Computed values

HfGeBr₄Cl₂ [P1], gap: HSE06 by the Bethe-Salpeter equation (on r2SCAN's bands, from HSE06's gap) -> first bright exciton energy (based on the HSE06 gap) 2.92 eV